Computed values

Crystal  Symmetry  Functional  Result
Ba2CePaO6  Fm-3m, cubic  r2SCAN  calculated smallest valence-to-conduction band separation at the same k-point 0.16 eV; calculated band gap with SOC 0.12 eV
C7H7CoNO6  C2/c  r²SCAN+rVV10  average QTAIM atomic volume of N 12.8 Å^3; average QTAIM atomic volume of H 3.1 Å^3; average QTAIM atomic volume of Co 9.4 Å^3; average QTAIM atomic volume of C 8.4 Å^3; average QTAIM atomic volume of O 15.8 Å^3
Ba2AlSn2F11  P32  r2SCAN  ΔEf -3.43 eV per atom
B2 UBi  -  r²SCAN+rVV10  interband contribution to ε2 at 3 eV 15; interband contribution to ε2 at 5 eV 14